formula & space group & system & method & result \\
\hline
Ca2Pd4Ga3Sb & P-4m2 & neutral Ca vacancy, 30-atom cell & HSE06 & density of states within about 0.4 eV of the Fermi energy 0.353 states/eV per atom \\
Hf3Zr3GaBi2 & P-62m & - & LDA & formation energy -0.44 eV/atom \\
tetragonal VMoN & No. 129 & - & PBEsol & V/N 10.8 A^3/atom \\
rhombohedral CdIn$_4$P$_4$S & No. 160 & In-site Al (site 4 of 4), 1 in every 16 substituted & r²SCAN & ΔE$_{sub}$ -0.63 eV \\
ZrTiPd2 & P4/mmm & - & MS-PBEl & computed band gap 0.00 eV \\
orthorhombic La$_3$ScO$_6$ & No. 38 & - & DSH & computed largest energy gap near the Fermi level 6.291 eV; computed energy of the lowest unoccupied state relative to the highest occupied state 6.291 eV \\
monoclinic ordered Mg$_{0.125}$Zn$_{0.875}$O & No. 5 & neutral O vacancy (site 1 of 4), 32 atoms per supercell & HSE06 & computed largest energy gap near the Fermi level 2.802 eV; computed energy of the lowest unoccupied state relative to the highest occupied state 2.802 eV \\
cubic MnRh$_2$Al(110) surface & No. 225 & 4.2 Å thick film & r²SCAN+SOC & net spin moment 1.16 μB per atom \\